Calculated properties

rhombohedral Y2Fe2Ni15 (No. 166); Meep, on r2SCAN; 193 nm extinction ratio as a wire-grid polarizer: 11.4 dB; TM transmittance of the wire-grid polarizer at 193 nm: 26 %